monoclinic HfO2 (P21/c), In on Hf's site next to Ta on Hf's site, charge -1, spin 1/2, about C1 symmetry, nucleus: Hf with 7 O at 2.04 to 2.24 Å, 3.41 Å from the atom with the most spin by DD-PBE0 on HSE06 geometries => net spin on the atom (in its Voronoi cell) 0.009 electrons
4H-SiC (P6_3mc, hexagonal), complex formed by antisite Si on the C sublattice and Mg replacing Si, 4H polytype, charge +3, spin 1/2, on the quasi-cubic site of C and the quasi-cubic site of Si, about Cs symmetry, nucleus: Si with 3 C at 1.83 to 1.91 Å and 1 Mg at 2.37 Å, with the most spin, mean of 2 alike by HSE06 => net spin on the atom (in its Voronoi cell) 0.257 electrons, net s spin on the atom (in its PAW sphere) 0.017 electrons, net p spin on the atom (in its PAW sphere) 0.113 electrons, net d spin on the atom (in its PAW sphere) 0.007 electrons